DFT results

Compound & Symmetry & Theory & Average electron effective mass [m₀] \\
\hline
HgTiTeO$_6$ & P-31c & r²SCAN & 0.41 \\
KNaHfO$_3$ & C2/c & r²SCAN & 0.50 \\
LaCrF6 & R-3m & r2SCAN+U & 9.00 \\
BaZn2(BO3)2 & P-1 & r²SCAN & 0.52 \\
CdSbP & C2 & r2SCAN+rVV10 & 0.24 \\
BaSrZrSnO$_6$ & F-43m & r²SCAN & 0.49 \\
C$_6$H$_{18}$Cl$_2$MnN$_{18}$O$_4$ & P3 & r2SCAN+rVV10 & 21.00 \\
RbTlCuCl$_4$ & P2$_1$/m & r2SCAN+rVV10 & 7.60 \\
FrLiSe & P4/nmm & r2SCAN+rVV10 & 0.25 \\
soddyite (U$_2$SiO$_8$·2H$_2$O) & - & r²SCAN & 21.00 \\
MnSnTeO6 & P321 & r2SCAN+U & 0.32 \\
Zr$_2$Ir$_2$SbAs & Pm & r²SCAN & 0.25 \\
MgCo$_4$O$_8$ & R3m & r2SCAN+U & 2.90 \\
Li2TcGaH6 & Cm & r²SCAN & 1.80 \\
Ba$_2$CdUS$_5$ & Cmc2$_1$ & r2SCAN+rVV10 & 8.60 \\
Pb$_2$IBrF$_2$ & P4mm & r2SCAN+rVV10 & 0.39 \\